Crystal	Space group	Functional	Result
LaGaBi2	P6/mmm	r²SCAN+rVV10	Bi 6s orbital occupancy per atom 1.7; EF-referenced center of mass of the occupied Bi 6s partial DOS -10.61 eV; Bi 6p orbital occupancy per atom 3.3; EF-referenced center of mass of the occupied Bi 6p partial DOS -2.13 eV
AgMn2PaO6	R3	r²SCAN+U	Pa 5f orbital occupancy per atom 1.5; mean energy of the filled protactinium 5f states measured from the valence band edge -3.06 eV; O 2p orbital occupancy per atom 4.9; mean energy of the filled oxygen 2p states measured from the valence band edge -3.71 eV
Fe3Rh5	Cmmm	r²SCAN	Fe 3d orbital occupancy per atom 6.4; EF-referenced center of mass of the occupied Fe 3d partial DOS -3.63 eV; Rh 4d orbital occupancy per atom 8.3; EF-referenced center of mass of the occupied Rh 4d partial DOS -2.73 eV
rhombohedral Sc3Co8Cu	R3m	r²SCAN	Sc 3d orbital occupancy per atom 2.0; EF-referenced center of mass of the occupied Sc 3d partial DOS -2.33 eV; Co 3d orbital occupancy per atom 7.8; EF-referenced center of mass of the occupied Co 3d partial DOS -2.68 eV; Cu 3d orbital occupancy per atom 9.7; EF-referenced center of mass of the occupied Cu 3d partial DOS -2.85 eV
hexagonal Zr4AlSnN2	P-6m2	r²SCAN	Sn 5p orbital occupancy per atom 2.7; EF-referenced center of mass of the occupied Sn 5p partial DOS -3.52 eV; N 2p orbital occupancy per atom 4.0; EF-referenced center of mass of the occupied N 2p partial DOS -5.39 eV
SrCu3O4	Pm-3n	r²SCAN+U	Cu 3d orbital occupancy per atom 9.3; mean energy of the filled copper 3d states measured from the valence band edge -4.09 eV; O 2p orbital occupancy per atom 5.1; mean energy of the filled oxygen 2p states measured from the valence band edge -2.81 eV
Sc2Ru3Si	P63/mmc	r²SCAN	Sc 3d orbital occupancy per atom 1.8; EF-referenced center of mass of the occupied Sc 3d partial DOS -1.99 eV; Ru 4d orbital occupancy per atom 7.4; EF-referenced center of mass of the occupied Ru 4d partial DOS -2.66 eV; Si 3p orbital occupancy per atom 2.8; EF-referenced center of mass of the occupied Si 3p partial DOS -3.99 eV
orthorhombic La3Ru4P4	Immm	r²SCAN	La 5d orbital occupancy per atom 2.1; EF-referenced center of mass of the occupied La 5d partial DOS -2.79 eV; La 4f orbital occupancy per atom 0.2; EF-referenced center of mass of the occupied La 4f partial DOS -1.73 eV; Ru 4d orbital occupancy per atom 7.5; EF-referenced center of mass of the occupied Ru 4d partial DOS -2.36 eV
triclinic IrTe8I5	P-1	r²SCAN+rVV10	I 5p orbital occupancy per atom 5.3; mean energy of the filled iodine 5p states measured from the valence band edge -1.77 eV
orthorhombic YRhSn	Pnma	r²SCAN	Y 4d orbital occupancy per atom 2.0; EF-referenced center of mass of the occupied Y 4d partial DOS -2.38 eV; Rh 4d orbital occupancy per atom 8.5; EF-referenced center of mass of the occupied Rh 4d partial DOS -2.44 eV; Sn 5s orbital occupancy per atom 1.3; EF-referenced center of mass of the occupied Sn 5s partial DOS -8.05 eV
trigonal RhCu3Al6	P3m1	r²SCAN	Rh 4d orbital occupancy per atom 8.6; EF-referenced center of mass of the occupied Rh 4d partial DOS -3.69 eV; Cu 3d orbital occupancy per atom 9.7; EF-referenced center of mass of the occupied Cu 3d partial DOS -4.47 eV; Al 3p orbital occupancy per atom 2.3; EF-referenced center of mass of the occupied Al 3p partial DOS -4.16 eV
orthorhombic Rb2HgPb	Cmcm	r²SCAN	Rb 4p orbital occupancy per atom 6.0; mean energy of the filled rubidium 4p states measured from the valence band edge -12.83 eV; Hg 5d orbital occupancy per atom 9.9; mean energy of the filled mercury 5d states measured from the valence band edge -7.27 eV; Pb 6s orbital occupancy per atom 1.8; mean energy of the filled lead 6s states measured from the valence band edge -8.06 eV
monoclinic RbCu2IBr2	P21/m	r²SCAN+rVV10	Rb 4p orbital occupancy per atom 6.0; mean energy of the filled rubidium 4p states measured from the valence band edge -10.77 eV; Cu 3d orbital occupancy per atom 9.9; mean energy of the filled copper 3d states measured from the valence band edge -1.33 eV; I 5p orbital occupancy per atom 5.4; mean energy of the filled iodine 5p states measured from the valence band edge -3.45 eV
monoclinic HgIn2ICl	C2/m	r²SCAN+rVV10	Hg 5d orbital occupancy per atom 10; mean energy of the filled mercury 5d states measured from the valence band edge -6.49 eV; In 5s orbital occupancy per atom 1.8; mean energy of the filled indium 5s states measured from the valence band edge -3.57 eV; In 5p orbital occupancy per atom 1.2; I 5p orbital occupancy per atom 5.2
orthorhombic Tl2InAt3	Immm	r²SCAN+rVV10	In 5p orbital occupancy per atom 1.0; mean energy of the filled indium 5p states measured from the valence band edge -3.37 eV; At 6p orbital occupancy per atom 5.1; mean energy of the filled astatine 6p states measured from the valence band edge -2.21 eV
monoclinic W2RhPt6	C2/m	r²SCAN	W 5d orbital occupancy per atom 4.8; EF-referenced center of mass of the occupied W 5d partial DOS -3.38 eV; Rh 4d orbital occupancy per atom 8.2; EF-referenced center of mass of the occupied Rh 4d partial DOS -2.82 eV; Pt 5d orbital occupancy per atom 8.9; EF-referenced center of mass of the occupied Pt 5d partial DOS -3.87 eV
BaRhZn	P4/nmm	r²SCAN	Ba 5p orbital occupancy per atom 6.0; EF-referenced center of mass of the occupied Ba 5p partial DOS -13.98 eV; Rh 4d orbital occupancy per atom 8.9; EF-referenced center of mass of the occupied Rh 4d partial DOS -1.95 eV; Zn 3d orbital occupancy per atom 10; EF-referenced center of mass of the occupied Zn 3d partial DOS -6.98 eV
tetragonal Y5CoTe4	I4/m	r²SCAN+rVV10	Y 4d orbital occupancy per atom 2.1; mean energy of the filled yttrium 4d states measured from the valence band edge -2.40 eV; Co 3d orbital occupancy per atom 7.8; mean energy of the filled cobalt 3d states measured from the valence band edge -1.67 eV; Te 5s orbital occupancy per atom 1.7; mean energy of the filled tellurium 5s states measured from the valence band edge -12.07 eV
orthorhombic Sr2PaO4	Pbam	r²SCAN	Pa 6d orbital occupancy per atom 1.5; mean energy of the filled protactinium 6d states measured from the valence band edge -6.10 eV; Pa 5f orbital occupancy per atom 1.8; mean energy of the filled protactinium 5f states measured from the valence band edge -2.45 eV; O 2p orbital occupancy per atom 5.0; mean energy of the filled oxygen 2p states measured from the valence band edge -5.31 eV
tetragonal ScTi2InN	P4/mmm	r²SCAN	Sc 3d orbital occupancy per atom 1.8; EF-referenced center of mass of the occupied Sc 3d partial DOS -2.33 eV; Ti 3d orbital occupancy per atom 2.8; EF-referenced center of mass of the occupied Ti 3d partial DOS -1.95 eV; In 5s orbital occupancy per atom 1.2; EF-referenced center of mass of the occupied In 5s partial DOS -6.60 eV
monoclinic Rh6PdPt	C2/m	r²SCAN	Rh 4d orbital occupancy per atom 8.2; EF-referenced center of mass of the occupied Rh 4d partial DOS -2.95 eV; Pd 4d orbital occupancy per atom 9.1; EF-referenced center of mass of the occupied Pd 4d partial DOS -3.49 eV; Pt 5d orbital occupancy per atom 8.8; EF-referenced center of mass of the occupied Pt 5d partial DOS -4.10 eV
monoclinic Zr2TiTe6	C2/m	r²SCAN+rVV10	Zr 4d orbital occupancy per atom 2.9; Ti 3d orbital occupancy per atom 2.7; EF-referenced center of mass of the occupied Ti 3d partial DOS -2.40 eV; Te 5s orbital occupancy per atom 1.8; EF-referenced center of mass of the occupied Te 5s partial DOS -11.13 eV; Te 5p orbital occupancy per atom 4.4
monoclinic RbCoZrS3	P21/m	r²SCAN	Rb 4p orbital occupancy per atom 6.0; mean energy of the filled rubidium 4p states measured from the valence band edge -11.67 eV; Co 3d orbital occupancy per atom 7.7; mean energy of the filled cobalt 3d states measured from the valence band edge -2.27 eV; Zr 4d orbital occupancy per atom 2.7; S 3p orbital occupancy per atom 4.8
monoclinic Tb2RuGe2	C2/m	r²SCAN	Tb 5d orbital occupancy per atom 2.1; EF-referenced center of mass of the occupied Tb 5d partial DOS -2.33 eV; Ru 4d orbital occupancy per atom 7.4; EF-referenced center of mass of the occupied Ru 4d partial DOS -2.27 eV; Ge 4s orbital occupancy per atom 1.3; EF-referenced center of mass of the occupied Ge 4s partial DOS -8.95 eV